Computed values

GeO2 (germania) [No. 40] was studied in DD-RSH-CAM, where its E_onset (α = 10 μm⁻¹) equals 8.932 eV, its reflectance R at λ = 589 nm equals 3.849 %, its n(589 nm) equals 1.488, its extinction coefficient at 589 nm equals 0.000, its n(193 nm) equals 1.586 and its extinction coefficient at 193 nm equals 0.000. As measured, GeO2 (quartz, P3121) has a refractive index of 1.735.
CO2 (carbon dioxide) [No. 166] (pressurized to 1.5 GPa) was studied in r2SCAN+D3(BJ), where its E_onset (α = 10 μm⁻¹) equals 8.373 eV, its reflectance R at λ = 589 nm equals 5.365 %, its n(589 nm) equals 1.603, its extinction coefficient at 589 nm equals 0.000, its n(193 nm) equals 1.849 and its extinction coefficient at 193 nm equals 0.000. When CO2 (cubic) at ambient pressure is measured, the refractive index is 1.4 (at 589 nm, solid CO2).
SbGaO3 [No. 62] (at the lattice parameters of SbInO3) was studied in r2SCAN, where its E_onset (α = 10 μm⁻¹) equals 3.092 eV, its reflectance R at λ = 589 nm equals 18.86 %, its n(589 nm) equals 2.535, its extinction coefficient at 589 nm equals 0.000, its n(193 nm) equals 2.296 and its extinction coefficient at 193 nm equals 1.374.
Within evGW0@r2SCAN, Au2MgSiS3Se [No. 8] is found to have an E_onset (α = 10 μm⁻¹) of 2.996 eV, a reflectance R at λ = 589 nm of 21.70 %, a n(589 nm) of 2.744, an extinction coefficient at 589 nm of 0.000, a n(193 nm) of 2.234 and an extinction coefficient at 193 nm of 1.597.
Within PBE0, As4GeS8 [No. 216] is found to have an E_onset (α = 10 μm⁻¹) of 2.933 eV, a reflectance R at λ = 589 nm of 29.75 %, a n(589 nm) of 3.399, an extinction coefficient at 589 nm of 0.000, a n(193 nm) of 1.907 and an extinction coefficient at 193 nm of 2.081.
Rb2NbSeCl5 [No. 107] was studied in r2SCANh, where its E_onset (α = 10 μm⁻¹) equals 3.160 eV, its reflectance R at λ = 589 nm equals 12.75 %, its n(589 nm) equals 2.111, its extinction coefficient at 589 nm equals 0.000, its n(193 nm) equals 1.799 and its extinction coefficient at 193 nm equals 0.961.
Within mTASK, Mg2WO5 [No. 63] is found to have an E_onset (α = 10 μm⁻¹) of 4.451 eV, a reflectance R at λ = 589 nm of 10.78 %, a n(589 nm) of 1.978, an extinction coefficient at 589 nm of 0.000, a n(193 nm) of 1.285 and an extinction coefficient at 193 nm of 1.097.
Within PBEsol, BaTeF6 [No. 5] is found to have an E_onset (α = 10 μm⁻¹) of 4.605 eV, a reflectance R at λ = 589 nm of 7.116 %, a n(589 nm) of 1.728, an extinction coefficient at 589 nm of 0.000 and a n(193 nm) of 1.846.
Within TASK, SiSe2 (silicon diselenide) [No. 72] (pressurized to 2 GPa) is found to have an E_onset (α = 10 μm⁻¹) of 4.386 eV, a reflectance R at λ = 589 nm of 15.39 %, a n(589 nm) of 2.291, an extinction coefficient at 589 nm of 0.000, a n(193 nm) of 2.619 and an extinction coefficient at 193 nm of 1.194.
Within r2SCAN, ScB3N4 [No. 215] (P-42m ordering) is found to have an E_onset (α = 10 μm⁻¹) of 4.090 eV, a reflectance R at λ = 589 nm of 18.70 %, a n(589 nm) of 2.524, an extinction coefficient at 589 nm of 0.000 and a n(193 nm) of 2.362.
Within r2SCAN, KFeO6I [P312] (at 5 GPa) is found to have an E_onset (α = 10 μm⁻¹) of 2.697 eV, a reflectance R at λ = 589 nm of 16.80 %, a n(589 nm) of 2.389, an extinction coefficient at 589 nm of 0.002, a n(193 nm) of 1.488 and an extinction coefficient at 193 nm of 0.873.
Sr2ZnAsPO8 [No. 160] was studied in HSE06, where its E_onset (α = 10 μm⁻¹) equals 5.581 eV, its reflectance R at λ = 589 nm equals 8.060 %, its n(589 nm) equals 1.793, its extinction coefficient at 589 nm equals 0.000, its n(193 nm) equals 1.944 and its extinction coefficient at 193 nm equals 0.244.
Within HSE06+D3, LiAsO2 (lithium metaarsenite) [No. 129] is found to have an E_onset (α = 10 μm⁻¹) of 1.978 eV, a reflectance R at λ = 589 nm of 29.51 %, a n(589 nm) of 3.026, an extinction coefficient at 589 nm of 0.982, a n(193 nm) of 1.565 and an extinction coefficient at 193 nm of 1.361.
ordered La2Ti0.5Zr0.5O5 [No. 38] was studied in HSE06, where its E_onset (α = 10 μm⁻¹) equals 5.023 eV, its reflectance R at λ = 589 nm equals 10.87 %, its n(589 nm) equals 1.983, its extinction coefficient at 589 nm equals 0.000, its n(193 nm) equals 2.454 and its extinction coefficient at 193 nm equals 0.426.
Within r2SCAN, NaAlW2O8 (sodium aluminum tungstate) [No. 164] is found to have an E_onset (α = 10 μm⁻¹) of 5.193 eV, a reflectance R at λ = 589 nm of 10.54 %, a n(589 nm) of 1.961, an extinction coefficient at 589 nm of 0.000 and a n(193 nm) of 1.793. As measured, NaAlW2O8 (orthorhombic) has a refractive index of 1.658 (at 589 nm, least principal value).
trirutile zinc tantalate (+1.5% equibiaxial strain in (100)) was studied in TPSS, where its E_onset (α = 10 μm⁻¹) equals 3.558 eV, its reflectance R at λ = 589 nm equals 18.61 %, its n(589 nm) equals 2.517, its extinction coefficient at 589 nm equals 0.000, its n(193 nm) equals 1.573 and its extinction coefficient at 193 nm equals 1.302.
Y6ScInN8 [P2/m] was studied in HSE06, where its E_onset (α = 10 μm⁻¹) equals 2.357 eV, its reflectance R at λ = 589 nm equals 26.19 %, its n(589 nm) equals 3.085, its extinction coefficient at 589 nm equals 0.179, its n(193 nm) equals 2.558 and its extinction coefficient at 193 nm equals 1.024.
CN6O [No. 62] (pressurized to 3 GPa) was studied in rev-vdW-DF2, where its E_onset (α = 10 μm⁻¹) equals 3.451 eV, its reflectance R at λ = 589 nm equals 14.76 %, its n(589 nm) equals 2.247, its extinction coefficient at 589 nm equals 0.000, its n(193 nm) equals 1.427 and its extinction coefficient at 193 nm equals 1.714.
K6OSe2 [No. 164] ([1-100]–[0001] shear strain: +4.5%) was studied in LAK, where its E_onset (α = 10 μm⁻¹) equals 3.076 eV, its reflectance R at λ = 589 nm equals 12.43 %, its n(589 nm) equals 2.089, its extinction coefficient at 589 nm equals 0.026, its n(193 nm) equals 1.430 and its extinction coefficient at 193 nm equals 1.559.
cubic GeTe [Fm-3m] was studied in rev-vdW-DF2, where its E_onset (α = 10 μm⁻¹) equals 0.642 eV, its reflectance R at λ = 589 nm equals 82.45 %, its n(589 nm) equals 2.543, its extinction coefficient at 589 nm equals 6.738, its n(193 nm) equals 1.857 and its extinction coefficient at 193 nm equals 2.187. In the lab, GeTe (R3m) shows a refractive index of 6.
Mg2AsN3 [No. 36] ([100]–[001] shear strain: +1.12%) was studied in DD-r2SCANH, where its E_onset (α = 10 μm⁻¹) equals 6.005 eV, its reflectance R at λ = 589 nm equals 11.34 %, its n(589 nm) equals 2.015, its extinction coefficient at 589 nm equals 0.000, its n(193 nm) equals 2.702 and its extinction coefficient at 193 nm equals 0.297.
Within r2SCAN, TeSe2 [No. 92] is found to have an E_onset (α = 10 μm⁻¹) of 1.278 eV, a reflectance R at λ = 589 nm of 53.26 %, a n(589 nm) of 4.962, an extinction coefficient at 589 nm of 2.631, a n(193 nm) of 1.203 and an extinction coefficient at 193 nm of 1.085.
La2PbI2 [No. 166] ((001) in-plane biaxial strain of +1%, no out-of-plane cell relaxation) was studied in LDA, where its E_onset (α = 10 μm⁻¹) equals 0.608 eV, its reflectance R at λ = 589 nm equals 26.07 %, its n(589 nm) equals 2.269, its extinction coefficient at 589 nm equals 1.261, its n(193 nm) equals 1.033 and its extinction coefficient at 193 nm equals 1.709.
Within HSE06+D3(BJ), TeO2H2 [No. 123] (at the lattice parameters of TeO2F2) is found to have an E_onset (α = 10 μm⁻¹) of 6.729 eV, a reflectance R at λ = 589 nm of 4.720 %, a n(589 nm) of 1.555, an extinction coefficient at 589 nm of 0.000, a n(193 nm) of 1.755 and an extinction coefficient at 193 nm of 0.127.
Within TM, ordered Ga0.2Al0.8P0.8As0.2 [No. 160] is found to have an E_onset (α = 10 μm⁻¹) of 3.261 eV, a reflectance R at λ = 589 nm of 29.16 %, a n(589 nm) of 3.348, an extinction coefficient at 589 nm of 0.004, a n(193 nm) of 1.357 and an extinction coefficient at 193 nm of 2.860.
HF (hydrogen fluoride) [No. 225] (pressurized to 1.5 GPa) was studied in LDA, where its E_onset (α = 10 μm⁻¹) equals 4.214 eV, its reflectance R at λ = 589 nm equals 13.99 %, its n(589 nm) equals 2.195, its extinction coefficient at 589 nm equals 0.000, its n(193 nm) equals 2.655 and its extinction coefficient at 193 nm equals 0.990.
Al2S3 [Pna21] was studied in PBEsol, where its E_onset (α = 10 μm⁻¹) equals 3.160 eV, its reflectance R at λ = 589 nm equals 25.05 %, its n(589 nm) equals 3.004, its extinction coefficient at 589 nm equals 0.024, its n(193 nm) equals 2.666 and its extinction coefficient at 193 nm equals 2.348.
Within LAK, LaIn2BiSe4 [P2/m] is found to have an E_onset (α = 10 μm⁻¹) of 1.964 eV, a reflectance R at λ = 589 nm of 39.88 %, a n(589 nm) of 4.308, an extinction coefficient at 589 nm of 0.699, a n(193 nm) of 0.758 and an extinction coefficient at 193 nm of 1.771.
Within HSE06, SrCa4MgS6 [No. 12] is found to have an E_onset (α = 10 μm⁻¹) of 4.518 eV, a reflectance R at λ = 589 nm of 14.11 %, a n(589 nm) of 2.203, an extinction coefficient at 589 nm of 0.000, a n(193 nm) of 2.627 and an extinction coefficient at 193 nm of 1.068.
Within HSE06, Hf2ZrSiO8 [P-42m] is found to have an E_onset (α = 10 μm⁻¹) of 6.870 eV, a reflectance R at λ = 589 nm of 11.65 %, a n(589 nm) of 2.036, an extinction coefficient at 589 nm of 0.000, a n(193 nm) of 2.506 and an extinction coefficient at 193 nm of 0.070.
ordered Sr0.5Ca0.5P2O4 [No. 8] was studied in r2SCAN+D3(BJ), where its E_onset (α = 10 μm⁻¹) equals 3.924 eV, its reflectance R at λ = 589 nm equals 10.66 %, its n(589 nm) equals 1.970, its extinction coefficient at 589 nm equals 0.000, its n(193 nm) equals 2.118 and its extinction coefficient at 193 nm equals 0.473.
Within r2SCAN, Ba5Bi2OSe [No. 123] is found to have an E_onset (α = 10 μm⁻¹) of 1.724 eV, a reflectance R at λ = 589 nm of 31.16 %, a n(589 nm) of 3.195, an extinction coefficient at 589 nm of 0.983, a n(193 nm) of 1.260 and an extinction coefficient at 193 nm of 1.724.